DFT results

compound & case & theory & remark & total electron-impact ionization cross section at 8 eV [Å²] & total electron-impact ionization cross section at 10 eV [Å²] & total electron-impact ionization cross section at 12 eV [Å²] & total electron-impact ionization cross section at 15 eV [Å²] & total electron-impact ionization cross section at 20 eV [Å²] & total electron-impact ionization cross section at 30 eV [Å²] \\
\hline
gaseous InEt & name: ethylindium & binary-encounter-Bethe (BEB) theory on Hartree-Fock orbitals with an ωB97M-V threshold & not checked against measurements & 0.269 & 0.981 & 1.63 & 2.90 & 5.14 & 7.96 \\
gaseous Ni(CO)2(PMe3) & name: dicarbonyl(trimethylphosphine)nickel & binary-encounter-Bethe (BEB) theory on Hartree-Fock orbitals with an ωB97M-V threshold & not checked against measurements; its ionization threshold is unsure; Hartree-Fock's electronic state may differ from DFT's & 0.0993 & 0.337 & 0.732 & 1.74 & 5.10 & 11.3 \\
gaseous Nb(NMe2)5 & name: pentakis(dimethylamido)niobium & binary-encounter-Bethe (BEB) theory on Hartree-Fock orbitals with an ωB97M-V threshold & not checked against measurements; Hartree-Fock's electronic state may differ from DFT's & 0.469 & 1.62 & 3.29 & 6.82 & 15.8 & 29.7 \\
gaseous LaBr & name: lanthanum monobromide & binary-encounter-Bethe (BEB) theory on Hartree-Fock orbitals with an ωB97M-V threshold & not checked against measurements; its ionization threshold is unsure; Hartree-Fock's electronic state may differ from DFT's; a ground state's spin is unsure; spin-contaminated & 2.23 & 3.67 & 5.17 & 7.42 & 9.78 & 11.7 \\
gaseous SiH2(NEt2) & name: (diethylamido)dihydridosilicon & binary-encounter-Bethe (BEB) theory on Hartree-Fock orbitals with an ωB97M-V threshold & not checked against measurements & 0.227 & 0.628 & 1.12 & 2.50 & 6.11 & 11.6 \\
gaseous Mo(CO)2(CNMe) & name: dicarbonyl(methyl isocyanide)molybdenum & binary-encounter-Bethe (BEB) theory on Hartree-Fock orbitals with an ωB97M-V threshold & not checked against measurements; Hartree-Fock's electronic state may differ from DFT's & 0.385 & 1.67 & 2.81 & 4.40 & 7.76 & 13.0 \\
gaseous BMe(OiPr) & name: isopropoxo(methyl)boron & binary-encounter-Bethe (BEB) theory on Hartree-Fock orbitals with an ωB97M-V threshold & not checked against measurements & 0.155 & 0.474 & 0.741 & 1.51 & 4.44 & 9.01 \\
gaseous MnCl(CO)2 & name: dicarbonylchloromanganese & binary-encounter-Bethe (BEB) theory on Hartree-Fock orbitals with an ωB97M-V threshold & not checked against measurements; Hartree-Fock's electronic state may differ from DFT's & 0.0558 & 0.284 & 0.593 & 1.68 & 3.55 & 6.90 \\
gaseous Rh(iPr-amd)(CO)2 & name: dicarbonyl(N,N'-diisopropylacetamidinato)rhodium & binary-encounter-Bethe (BEB) theory on Hartree-Fock orbitals with an ωB97M-V threshold & not checked against measurements; Hartree-Fock's electronic state may differ from DFT's & 0.118 & 0.561 & 1.36 & 3.80 & 10.3 & 21.1 \\
gaseous TiCp(OH)2 & name: (cyclopentadienyl)dihydroxotitanium & binary-encounter-Bethe (BEB) theory on Hartree-Fock orbitals with an ωB97M-V threshold & not checked against measurements; Hartree-Fock's electronic state may differ from DFT's & 0.294 & 0.966 & 1.80 & 3.32 & 6.78 & 12.1 \\
gaseous ZrHCl & name: chlorohydridozirconium & binary-encounter-Bethe (BEB) theory on Hartree-Fock orbitals with an ωB97M-V threshold & not checked against measurements; Hartree-Fock's electronic state may differ from DFT's & 0.164 & 0.614 & 1.23 & 2.80 & 5.08 & 7.49 \\
gaseous AsS & name: arsenic monosulfide & binary-encounter-Bethe (BEB) theory on Hartree-Fock orbitals with an ωB97M-V threshold & not checked against measurements & 0.00913 & 0.339 & 0.856 & 2.29 & 4.19 & 6.39 \\